First-principles data

Within DFT-LDA, yttrium and molybdenum co-doped tetragonal-phase ZrO2 (P42/nmc), at 12.5% and 6.25% of cation sites, respectively (relaxed lattice parameters and positions (zero stress), one Zr26Y4Mo2O64 SQS, no configurational averaging) (remark: the same calculation in r2SCAN+rVV10 missed its lab check) is found to have a ΔE relative to the polar Pca2_1 phase of -41.0 meV per formula unit. Within DFT (PBEsol), antipolar Hf0.5Zr0.5O2 (orthorhombic, Pbca, No. 61) with site occupancies of 6.25% Y (cation) and 3.12% F (anion) (relaxed lattice parameters and positions (zero stress), one Hf15Zr15Y2O62F2 SQS, no configurational averaging) (remark: not checked against measurements) is found to have a ΔE relative to the polar Pca2_1 phase of -11.6 meV per formula unit. tetragonal (P42/nmc) ZrO2 with Y on 6.25% of the cation sites and Ta on 6.25% of the cation sites (stress-free, one quasi-random Zr28Y2Ta2O64 cell) was studied in r²SCAN+rVV10 (remark: this method missed its lab check), where its ΔE relative to the polar Pca2_1 phase equals 16.9 meV per formula unit. Within DFT-LDA, Hf0.5Zr0.5O2 in the antipolar Pbca phase with V substituting on 12.5% of cation sites and cation vacancies on 3.12% of cation sites compensating the charge (relaxed lattice parameters and positions (zero stress), one Zr14Hf13V4O64 SQS, no configurational averaging) (remark: not checked against measurements) is found to have a ΔE relative to the polar Pca2_1 phase of 12.5 meV per formula unit.